Crystal  Method  Valence band offset Ev(film) − Ev(substrate) [eV]  Conduction band offset Ec(film) − Ec(substrate) [eV]
LaVO4(010) (P21/c)/Si3Ge(210) (P-4m2) [diamond structure (310)] heterostructure  r2SCAN+rVV10 with HSE06 band edges  -4.41  -0.114